formula; symmetry; system; theory; remark; result
(11-20)-oriented Ba1 Ir1 O6 Sb1 surface; P312; 8.0 Å thick film; HSE06; doubtful: the run may have ended in a false, metastable or unconverged electronic or spin state; γ_surf 0.94 J/m2
cesium ruthenium oxide Cs4RuO4; C2/m; (010) facet, 6.6 Å thick film; HISS; -; electron affinity 0.59 eV